Cl<sub>8</sub>K<sub>2</sub>MoTl (space group P2/m, No. 10) was studied in r2SCAN+U+rVV10, where its electron effective mass at 10° from [101] equals 2.3 m₀, its effective mass of electrons along the crystallographic b axis equals 4.1 m₀ and its electron effective mass at 3° from [10−1] equals 9.7 m₀.
Within r2SCAN+rVV10, Ba<sub>2</sub>Cl<sub>2</sub>MgS<sub>2</sub> (space group I4/mmm, No. 139) is found to have an in-plane electron effective mass m*<sub>ab</sub> of 0.63 m₀ and a conduction-band effective mass along c of 1.1 m₀.
Within r2SCAN+rVV10, C<sub>2</sub>H<sub>3</sub>BF<sub>4</sub>LiN (space group P2<sub>1</sub>/c, No. 14) is found to have an electron effective mass at 15° from [10−1] of 4.0 m₀, an effective mass of electrons along the crystallographic b axis of 11 m₀ and an electron effective mass at 11° from [101] of 38 m₀.
C12H8N4O (space group Fdd2) was studied in r2SCAN+rVV10, where its conduction-band effective mass along c equals 13 m₀, its electron effective mass along the a axis equals 16 m₀ and its effective mass of electrons along the crystallographic b axis equals 25 m₀.
Within r2SCAN+rVV10, MgSb<sub>2</sub>Se<sub>4</sub> (space group Cmc2<sub>1</sub>, No. 36) is found to have an electron effective mass along the a axis of 0.18 m₀, an effective mass of electrons along the crystallographic b axis of 0.65 m₀ and a conduction-band effective mass along c of 0.68 m₀.
Within r2SCAN+rVV10, C14H8S2 (space group P21/c) is found to have a conduction-band effective mass at 2° from the a axis of 1.2 m₀, an electron effective mass along a direction 2° from the reciprocal axis c* of 6.2 m₀ and an effective mass of electrons along the crystallographic b axis of 13 m₀.
Within r2SCAN+rVV10, CsGeLuS<sub>3</sub> (space group P2<sub>1</sub>/m, No. 11) is found to have an effective mass of electrons along the crystallographic b axis of 0.18 m₀, an electron effective mass along [10−1] of 6.8 m₀ and an electron effective mass at 13° from [101] of 16 m₀.
Within DFT (r2SCAN), Cl<sub>12</sub>NiSc<sub>7</sub> (space group R-3, No. 148) is found to have an in-plane electron effective mass m*<sub>ab</sub> of 3.4 m₀ and a conduction-band effective mass along c of 1.5 m₀.
Bi<sub>2</sub>Ca<sub>3</sub> (space group P-3m1, No. 164) was studied in r2SCAN+rVV10, where its in-plane electron effective mass m*<sub>ab</sub> equals 0.71 m₀ and its conduction-band effective mass along c equals 0.54 m₀.
CaHgP<sub>2</sub>Sr (space group Cmc2<sub>1</sub>, No. 36) was studied in r2SCAN+rVV10, where its conduction-band effective mass along c equals 0.20 m₀, its electron effective mass along the a axis equals 0.23 m₀ and its effective mass of electrons along the crystallographic b axis equals 0.23 m₀.
K<sub>4</sub>O<sub>3</sub>Zn (space group P-1, No. 2) was studied in DFT (r2SCAN), where its electron effective mass at 9° from [01−1] equals 0.43 m₀, its electron effective mass at 19° from [111] equals 0.45 m₀ and its electron effective mass at 13° from [1−10] equals 0.48 m₀.
Within r2SCAN+rVV10, BrFPd (space group R-3m, No. 166) is found to have an in-plane electron effective mass m*<sub>ab</sub> of 1.1 m₀ and a conduction-band effective mass along c of 1.4 m₀.